First-principles data

ωB97X-D3(BJ) predicts that the encounter complex for gas-phase conversion of SiH(OCH<sub>3</sub>)<sub>3</sub> and BH<sub>3</sub> into SiH<sub>2</sub>(OCH<sub>3</sub>)<sub>2</sub> and BH<sub>2</sub>OCH<sub>3</sub> by ligand exchange (singlet spin state) has a length of the Si–O bond that is cleaved in the reaction of 1.70 Å, a Mayer bond index of the Si-O bond that the reaction cleaves of 0.89, a length of the B–H bond that is cleaved in the reaction of 1.21 Å, a Mayer bond index of the B-H bond that the reaction cleaves of 0.94, a separation of the silicon and hydrogen atoms between which the reaction forms a bond of 2.71 Å and a MBO(Si–H) for the bond formed during the reaction of 0.03.
B3LYP-D4/C-PCM gives the intermediate in the aqueous cleavage of the Si-O bond of Si(OH)2-O in the ring Si(OH)2O(SiH2O)2 (a cluster model of strained SiO2) by two HF (3 further explicit waters, etchant at 1 mol/L, its parts already together, associative path; at this point: adduct) a r(Si–O_leaving) of 1.790 Å, a length of the new Si-F bond of 1.731 Å and an angle between the newly formed bond and the leaving-group bond of 176 degrees.
B3LYP-D4/C-PCM gives the intermediate in the aqueous cleavage of the Si-O bond of Si-OH at a corner of the cube Si8O12, whose other corners bear H (a cluster model of SiO2) by F⁻ (3 further explicit waters, etchant at 1 mol/L, associative path; at this point: adduct) a r(Si–O_leaving) of 1.685 Å, a length of the new Si-F bond of 1.754 Å and an angle between the newly formed bond and the leaving-group bond of 88 degrees.
B3LYP-D4/C-PCM predicts that the third transition state in the aqueous cleavage of the Si-O bond of Si(NH2)2(OH)-OSiH3 (a cluster model of silicon oxynitride) by HO2⁻ (keeping its O-O bond) (3 further explicit waters, etchant at 1 mol/L, associative path; at this point: Si-O forms) has a r(Si–O_leaving) of 1.707 Å, an imaginary-mode frequency ν<sub>i</sub> (magnitude) of 126 1/cm, a Si···O distance for the bond being formed of 2.559 Å and an angle between the incoming and leaving groups at the reaction center of 171 degrees.
B3LYP-D4/C-PCM predicts that the third activated complex of the reaction in which H<sub>3</sub>PO<sub>4</sub> splits the silicon–oxygen bond of Si(OH)<sub>3</sub>-OSi(OSiH<sub>3</sub>)<sub>3</sub> (a cluster mimicking SiO<sub>2</sub>) in aqueous solution (3 further explicit waters, etchant at 1 mol/L, associative path; at this point: Si-O breaks) has a r(Si–O_leaving) of 2.395 Å and an imaginary-mode frequency ν<sub>i</sub> (magnitude) of 76 1/cm.
B3LYP-D4/C-PCM predicts that the fourth transition state in the aqueous cleavage of the Si-O bond of SiF3-OHf(OH)3 (a cluster model of a silicate of Hf) by HF2⁻ (3 further explicit waters, etchant at 1 mol/L, associative path; at this point: Si-O breaks) has a r(Si–O_leaving) of 3.172 Å and an imaginary-mode frequency ν<sub>i</sub> (magnitude) of 84 1/cm.
B3LYP-D4/C-PCM predicts that the first reaction intermediate formed when the HF<sub>2</sub>⁻ ion cleaves the Si-O bond of SiF<sub>3</sub>-OSi(OH)<sub>3</sub> (a model cluster for SiO<sub>2</sub>) in aqueous solution (4 further explicit waters, etchant at 1 mol/L, associative path; at this point: adduct) has a r(Si–O_leaving) of 1.641 Å.
B3LYP-D4/C-PCM predicts that the intermediate of the SiH<sub>2</sub>(GeH<sub>3</sub>)-OH + F⁻ reaction (Si–O cleavage, aqueous, SiGe cluster model) (3 further explicit waters, etchant at 1 mol/L, associative path; at this point: adduct) has a r(Si–O_leaving) of 1.807 Å, a length of the new Si-F bond of 1.849 Å and an angle between the newly formed bond and the leaving-group bond of 175 degrees.